Computed values

## Ta at the Σ7 (321)[-111] symmetric tilt grain boundary in fcc Rh, substituting for Rh 3.4 Å from the boundary plane, one solute atom per 0.81 nm²
DFT (r2SCAN) results
remark: this method missed its lab check
energy of the segregated solute minus that of the solute on a substitutional site in bulk Rh: 0.02 eV